Calculated properties

Al₂Au₃Ag₃ (P6̄2m) / DFT (r2SCAN) / reflectance (450 nm): 69 % / reflectance (550 nm): 66 % / reflectance (633 nm): 67 % / reflectance (650 nm): 68 %
SnF₄ (I4₁/amd) / r2SCAN shifted to the HSE06 gap / refractive index at long wavelengths: 1.56 / electronic permittivity: 2.42 / refractive index at 589 nm: 1.57 / birefringence at long wavelengths: 0.033 / birefringence at 589 nm: 0.033 / Abbe number: 66
WMoTe3Se (P3m1) / hybrid DFT (HSE06) / calculated band gap: 0.4 eV
Na4TmSc3Se8 (R-3m) / DFT (r2SCAN) / electron mass (in the ab plane): 0.70 m_e / electron mass (along c): 1.2 m_e
PbSrBa₂Se₄ (P2/m) / hybrid DFT (HSE06) / calculated least direct gap: 2.95 eV / calculated band gap with spin-orbit coupling: 2.49 eV / calculated least direct gap with spin-orbit coupling: 2.54 eV
TlHg2InCl4 (P1) / r2SCAN+rVV10 / formation energy: -0.9 eV/atom
UBaCs₂Se₄ (P2/m) / hybrid DFT (HSE06) / calculated band gap: 2.2 eV
o-Ni₄B₃ / DFT (r2SCAN) / shear modulus: 118 GPa / Young's modulus: 310 GPa / Poisson ratio: 0.31 / density: 7.72 g/cm³ / hydrostatic bulk modulus: 277 GPa / universal anisotropy index: 0.23; vs experiment: density = 7.55 g/cm³ (o-Ni4B3, orthorhombic)